Crystal & System & Method & Remark & Gas-phase electronic part of the Gibbs energy barrier at 25 °C [kJ/mol] & Continuum solvation part of the Gibbs energy barrier at 25 °C [kJ/mol] & Zero-point part of the Gibbs energy barrier at 25 °C [kJ/mol] & Thermal enthalpy part of the Gibbs energy barrier at 25 °C [kJ/mol] & Entropic (-TΔS) part of the Gibbs energy barrier at 25 °C [kJ/mol] \\
\hline
cleavage by aqueous HCl of the Ge–N bond in a GeF3-NH2 cluster modeling the oxidized surface of germanium nitride & 3 further explicit waters, etchant at 1 mol/L, its parts already together, associative path & ωB97M-V/SMD//B3LYP-D4 & this method missed its lab check & 108.0 & -15.0 & -7.8 & -1.3 & 1.9 \\
Si-Si scission by OH⁻(aq) (Si model cluster: Si(SiH3)2(OH)-SiH3) & no further explicit waters, etchant at 1 mol/L, associative path & ωB97M-V/SMD//B3LYP-D4 & this method missed its lab check; with so few waters the barrier may be far off & 39.3 & 13.2 & -0.3 & -3.4 & 9.3 \\
the aqueous cleavage of the Si-C bond of Si(OSiH3)2(OH)-CH3 (a cluster model of a low-k organosilicate) by water (helped by NH3) & 3 further explicit waters, etchant at 1 mol/L, associative path & ωB97M-V/SMD//B3LYP-D4 & this method missed its lab check & 112.2 & -12.3 & 4.8 & -3.6 & 63.6 \\
the aqueous cleavage of the Si-H bond of SiH(GeH3)F-H (a cluster model of SiGe) by OH⁻ & 3 further explicit waters, etchant at 1 mol/L, associative path & ωB97M-V/SMD//B3LYP-D4 & this method missed its lab check; rough, as its top isn't a saddle & 64.8 & 3.3 & -19.3 & 0.9 & -5.1 \\
aqueous silicon–hydrogen bond oxidation in the Si(SiH3)2(OH)–H cluster model of Si with ClO⁻ as the oxidant & 3 further explicit waters, etchant at 1 mol/L, multistep oxidation & ωB97M-V/SMD//B3LYP-D4 & this method missed its lab check; only the oxidant's O transfer was searched, and its Cl transfer may be much faster & -60.7 & 64.7 & 7.9 & -2.9 & 61.9 \\
the aqueous cleavage of the Si-O bond of SiH(SiH3)2-OH (a cluster model of silicon) by OH⁻ & 3 further explicit waters, etchant at 1 mol/L, associative path & ωB97M-V/SMD//B3LYP-D4 & this method missed its lab check & 47.4 & -5.6 & -1.3 & -4.3 & 12.2 \\
Ge-Si bond breaking by OH⁻(aq) in SiGe modeled as a Ge(SiH3)(OH)2-SiH3 cluster & 6 further explicit waters, etchant at 1 mol/L, associative path & ωB97M-V/SMD//B3LYP-D4 & this method missed its lab check; ωB97M-V's barriers for Ge and SiGe are far above those from measured etch rates & -43.6 & 59.9 & -1.0 & -0.6 & 54.8 \\
aqueous cleavage of the Si-H bond of Si-H on the dimer of a nine-atom cage cut from Si(100) and capped with H (a cluster model of silicon) by HF with H3O⁺ & 3 further explicit waters, etchant at 1 mol/L, its parts already together, direct path with no adduct & ωB97M-V/SMD//B3LYP-D4 & this method missed its lab check & 106.4 & -24.8 & 1.7 & 2.5 & 51.7 \\
Ge(GeH3)2(OH)-GeH3 + H2SO5 reaction in water (Ge–Ge bond oxidation, Ge cluster model) & 3 further explicit waters, etchant at 1 mol/L, its parts already together, one-step oxidation & ωB97M-V/SMD//B3LYP-D4 & this method missed its lab check; B3LYP-D4 and ωB97M-V disagree, so the saddle may be misplaced; probably too high, as this functional overestimates saddles with a long O-O bond; ωB97M-V's barriers for Ge and SiGe are far above those from measured etch rates & 33.9 & 19.7 & -0.8 & 2.4 & 52.5 \\
aqueous Si–N hydrolysis of the Si(NH2)3-NH2 cluster model of SiN_x with water as the attacking species & no further explicit waters, etchant at 1 mol/L, associative path & ωB97M-V/SMD//B3LYP-D4 & this method missed its lab check; ωB97M-V's Si-N barriers are far below those from measured etch rates & 104.6 & -40.7 & 10.1 & -2.1 & 25.5 \\
Si-O bond breaking by OH⁻(aq) in SiO2 modeled as a Si(OH)3-OSi(OH)2F cluster & 3 further explicit waters, etchant at 1 mol/L, associative path & ωB97M-V/SMD//B3LYP-D4 & this method missed its lab check & 60.3 & 0.7 & -3.9 & -8.4 & 19.5 \\
Si-Si bond oxidation of SiF3-Si(GeH3)3 (SiGe cluster model) by HO2⁻ in aqueous solution & 3 further explicit waters, etchant at 1 mol/L, multistep oxidation & ωB97M-V/SMD//B3LYP-D4 & this method missed its lab check; another path, with a much lower barrier, may be taken instead & 9.6 & 32.3 & -5.0 & -0.5 & 1.8 \\